Simulation summary

When Sc4RuCu in P4/mmm, no. 123 is calculated with DFT-r2SCAN, the width of hyperbolic range is 0.00 eV and the mean interband ε2 from 800 to 2500 nm is 39.
When Sr3SiP4 in Pnma, no. 62 is calculated with r²SCAN shifted to the HSE06 gap, the refractive index at 589 nm (along a) is 4.02, the refractive index at 589 nm (along b) is 4.78 and the refractive index at 589 nm (along c) is 3.67.
When HfRu4Ga3 in Pmmm, no. 47 is calculated with DFT-r2SCAN, the states at Fermi level with spin-orbit coupling is 0.74 per eV per atom.
When NiPt6Si2 in C2/m, no. 12 is calculated with DFT-r2SCAN, the formation energy is -0.47 eV/atom.
We ran DFT-r2SCAN on Zr6SnSb in Amm2, no. 38 and found that its resistivity times mean free path along worst axis is 26.7 ×10⁻¹⁶ Ω m².
We ran DFT-r2SCAN on Ba2MgAg4Ga3 in P-4m2, no. 115 and found that its field gradient Vzz (Ba) is -2.23 ×10²¹ V/m², its field gradient's asymmetry (Ba) is 0.27, its quadrupole coupling size (Ba) is 12.7 MHz, its highest NQR line (Ba) is 6.43 MHz, its field gradient Vzz (Mg) is 0.90 ×10²¹ V/m² and its field gradient's asymmetry (Mg) is 0.00.
We ran r²SCAN+rVV10 shifted to the HSE06 gap on CsKSnS3 in C2/m and found that its refractive index at 589 nm (along b) is 1.99, its refractive index at 589 nm (nearly perpendicular to the bc plane) is 2.10 and its refractive index at 589 nm (at 6° from c) is 2.11.
When Pd3ZnIn2 in P4/mmm, no. 123 is calculated with DFT-r2SCAN, the elastic constant (C11) is 159 GPa, the elastic constant (C12) is 135 GPa, the elastic constant (C13) is 130 GPa, the elastic constant (C33) is 172 GPa, the elastic constant (C44) is 63.3 GPa and the elastic constant (C66) is 64.8 GPa.
We ran r²SCAN+rVV10 on RbBi2Cl7 in Cmmm and found that its nearest neighbours (Bi–Cl) is 2.70 Å and its nearest neighbours (Rb–Cl) is 3.63 Å.
When CsYSnTe3 in P2_1/m, no. 11 is calculated with r²SCAN+rVV10, the energy above hull is 6 meV/atom, the cohesive energy is 3.89 eV/atom, the density is 4.99 g/cm³ and the formation energy with spin-orbit coupling is -1.196 eV/atom.
We ran DFT-r2SCAN on CsRh5S8 in C2/m, no. 12 and found that its formation energy is -0.71 eV/atom.
We ran r²SCAN+rVV10 on Ag2In2Se3S in C2 and found that its hole mass (along a) is 0.30 m_e, its hole mass (along b) is 0.86 m_e and its hole mass (normal to the ab plane) is 1.2 m_e.
We ran DFT-r2SCAN on the 119Sn Mössbauer effect in Pd9PtSn2 in P4/mmm, no. 123 and found that its isomer shift against CaSnO3 or SnO2 (Sn) is 1.55 mm/s, its quadrupole splitting (Sn) is 0.15 mm/s, its field gradient Vzz (Sn) is -1.79 ×10²¹ V/m² and its field gradient's asymmetry (Sn) is 0.00.
When NH4FeBr3 in P1 is calculated with r²SCAN+U+rVV10 shifted to the HSE06 gap, the refractive index at 589 nm (nearly perpendicular to the ab plane) is 1.88, the refractive index at 589 nm (at 42° from b) is 1.89 and the refractive index at 589 nm (at 35° from a) is 1.93.
We ran r²SCAN+rVV10 shifted to the HSE06 gap on C10H14CuN2O6Se in P-1 and found that its refractive index at long wavelengths is 1.78, its electronic permittivity is 3.17, its refractive index at 589 nm is 1.83, its birefringence at long wavelengths is 0.381, its birefringence at 589 nm is 0.431 and its Abbe number is 23.
We ran DFT-r2SCAN on Y3Au4Zn2 in Amm2, no. 38 and found that its formation energy is -0.80 eV/atom.
We ran DFT-r2SCAN on CsLiLa2O4 in Cmcm, no. 63 and found that its mean Bader charge (Cs) is 0.79 e, its mean Bader charge (Li) is 0.88 e, its mean Bader charge (La) is 2.05 e and its mean Bader charge (O) is -1.44 e.
When Cr2PaMoO8 in C2, no. 5 is calculated with r²SCAN+U, the electrons per atom (filled shells, Mo 4d) is 3.5, the band centre from the valence band top (filled shells, Mo 4d) is -4.69 eV, the electrons per atom (filled shells, O 2p) is 4.8 and the band centre from the valence band top (filled shells, O 2p) is -3.90 eV.
We ran r²SCAN+U on MgNiF5 in P21/c and found that its hole mass (along c) is 4.7 m_e and its hole mass (along b) is 12 m_e.
We ran r²SCAN+U on MnSO4 in F-43m, no. 216 and found that its magnetic moment is 0.00 μB/atom.
We ran DFT-r2SCAN on NbGe2 in Fddd and found that its nearest neighbours (Ge–Ge) is 2.60 Å and its nearest neighbours (Nb–Ge) is 2.67 Å.
When Ti4Ta2Nb2W in P-1, no. 2 is calculated with DFT-r2SCAN, the states at Fermi level with spin-orbit coupling is 1.37 per eV per atom and the cohesive energy with spin-orbit coupling is 5.96 eV/atom.
When Mg5O4(OH)2 in P-3m1, no. 164 is calculated with r²SCAN+rVV10, the mean Bader charge (Mg) is 1.75 e, the mean Bader charge (O) is -1.64 e and the mean Bader charge (H) is 0.56 e.
We ran r²SCAN+rVV10 on CsBeCrTe3 in Cmcm, no. 63 and found that its calculated band gap with spin-orbit coupling is 0.00 eV.
When Cs6PtSb2 in R-3m, no. 166 is calculated with DFT-HSE06, the calculated least direct gap is 0.58 eV, the calculated band gap with spin-orbit coupling is 0.18 eV and the calculated least direct gap with spin-orbit coupling is 0.37 eV.
We ran DFT-r2SCAN on ZrIrPdZn in I-4m2 and found that its wavelength (dip in reflectance) is 530 nm and its reflectance (dip in reflectance) is 50 %.
We ran r²SCAN+rVV10 on Tl2TeI2Cl4 in I4/m, no. 87 and found that its electron mass (in the ab plane) is 1.6 m_e and its electron mass (along c) is 0.41 m_e.
We ran DFT-r2SCAN on RbIn4 in I4/mmm and found that its permittivity at 633 nm (ε1) is 0.23 and its permittivity at 633 nm (ε2) is 24.
We ran DFT-r2SCAN on TiNb2O7 in Cm, no. 8 and found that its electron density of states mass is 1.1 m_e, its effective density of conduction states at 300 K is 2.9e+19 per cm³, its distance to the next conduction band is 0.37 eV, its hole mass is 12 m_e, its hole density of states mass is 14 m_e and its effective density of valence states at 300 K is 1.3e+21 per cm³.
When EuV2PoO8 in I-4m2 is calculated with DFT-r2SCAN, the distance to the next valence band of its spin is 0.00 eV.
We ran DFT-r2SCAN on K2Na2P4O12·2H2O in P-1 and found that its hole mass (at 4° from b) is 29 m_e.
When NaLiHg2Cl6 in R-3 is calculated with r²SCAN+rVV10, the field gradient's asymmetry (Cl) is 0.16, the quadrupole coupling size (Cl) is 32.0 MHz and the highest NQR line (Cl) is 16.1 MHz.